Calculated properties

β-Si3N4, Sb atom occupying a N lattice site (Sb_N), N site with 3 Si ligands, mean bond length 1.74 Å, net spin moment 1 μB when the charge is +1 and 0 μB when it is 0 by HISS (remark: it has rearranged away from the named sites; one charge is never the lowest (negative U); from an extrapolated curve; such barriers missed their lab check, and real ones can be far lower) → classical h⁺ capture barrier (CCD curve crossing, q_initial = 0) 0.36 eV
HfO2 in Pca21, vacancy of Hf, net spin 0 μB at charge -2 and 1 μB at charge -3, in a metastable form at charge -3 by r2SCAN (remark: one charge is never the lowest (negative U); one vibration describes it poorly; from an extrapolated curve; such barriers missed their lab check, and real ones can be far lower) → classical electron capture barrier at charge -2 from the configuration coordinate diagram 0.03 eV, classical h⁺ capture barrier (CCD curve crossing, q_initial = -3) 0.18 eV
4H-SiC, B-vacancy pair (B_Si–V_C), C_h–Si_k site pair, total magnetization 1 μ_B (q = 0) and 0 μ_B (q = -1) by r2SCAN (remark: such barriers missed their lab check, and real ones can be far lower) → classical electron capture barrier at charge 0 from the configuration coordinate diagram 0.00 eV, E_b (Marcus), electron capture, q = 0 0.01 eV, Marcus barrier for hole capture in charge state -1 2.10 eV
bixbyite In2O3, Li atom occupying an In lattice site (Li_In), In site with 6 O ligands, mean bond length 2.19 Å, net spin moment 1 μB when the charge is +1 and 0 μB when it is 0 by HISS (remark: the same atoms are lower as another defect; the carrier changes its orbital on the way; the host also self-traps holes; from an extrapolated curve; such barriers missed their lab check, and real ones can be far lower) → classical h⁺ capture barrier (CCD curve crossing, q_initial = 0) 0.01 eV
baddeleyite (ZrO2), interstitial F atom (F_i), total magnetic moment 1 μB for q = 0 and 0 μB for q = -1, metastable configuration at q = 0 by r2SCAN (remark: such barriers missed their lab check, and real ones can be far lower) → classical electron capture barrier at charge 0 from the configuration coordinate diagram 0.68 eV
α-Al2O3 in R-3c, Ga atom occupying an Al lattice site (Ga_Al), total magnetic moment 1 μB for q = -1 and 0 μB for q = -2 by DD-r²SCAN (remark: one charge is never the lowest (negative U); such barriers missed their lab check, and real ones can be far lower) → classical electron capture barrier at charge -1 from the configuration coordinate diagram 0.00 eV, E_b (Marcus), electron capture, q = -1 0.00 eV
HfSiO4 in I41/amd, P on Si's site, net spin 1 μB at charge -4 and 0 μB at charge -5 by r2SCAN (remark: it has rearranged away from the named sites; one charge is never the lowest (negative U); an unsure charge correction; one vibration describes it poorly; such barriers missed their lab check, and real ones can be far lower) → classical electron capture barrier at charge -4 from the configuration coordinate diagram 0.65 eV, E_b (Marcus), electron capture, q = -4 0.28 eV, Marcus barrier for hole capture in charge state -5 2.29 eV
hexagonal GaN, Mn atom occupying a Ga lattice site (Mn_Ga), total magnetic moment 4 μB for q = 0 and 5 μB for q = -1 by HSE06 (remark: from an extrapolated curve; such barriers missed their lab check, and real ones can be far lower) → classical h⁺ capture barrier (CCD curve crossing, q_initial = -1) 0.40 eV